Ta2Nb2Mn (I4/mmm), (110) surface, 8.9 Å film | PBEsol | work function: 4.55 eV
Y3C2, (11-20) film, about 7 Å thick | SG4 | work function: 2.35 eV
Zn$_2$MgP$_2$ (P$\bar{3}$m1), (11$\bar{2}$0) surface, 5.9 Å film | TASK | CBM depth below vacuum: 3.40 eV
Al$_2$Ag$_2$Co (R3m), Pt$_{\mathrm{Co}}$, 1 in 7 | r2SCAN | energy of substitution: -1.53 eV
GaInNSb (Pmn2$_1$), (100) surface, 9.6 Å film | LDA | CBM depth below vacuum: 4.57 eV
GaTlSe$_2$ (I4/mcm), (100) surface, 11.9 Å film | r2SCAN | IP: 6.01 eV
La2AuGe (Fm-3m), (110) surface, 7.9 Å film | PBEsol | work function: 3.14 eV
NbHf$_2$Ge (P4/mmm), (110) surface, 9.8 Å film | vdW-DF3-opt2 (remark: doubtful: it includes the strain energy of another functional's geometry) | surface energy σ: 1.92 J/m2
AgPdZr (I4mm) | MACE-MPA-0 (machine-learned potential) | lowest q = 0 optical phonon frequency ν$_{opt}$ (minus sign if imaginary): 123.8 1/cm
C$_3$NH$_5$Br (P$\bar{1}$), 2D slab, 2 layers | r2SCAN+rVV10 (remark: doubtful) | electron effective mass m*: 2.73 m_e
Ga5N2P3 (Imm2), (100) surface, 5.4 Å film | PBEsol | surface energy σ: 0.94 J/m2
HfBaS$_3$ (Cmcm) | PBEsol | calculated widest band gap in the vicinity of the Fermi level: 0.346 eV | calculated HOMO-LUMO gap: 0.346 eV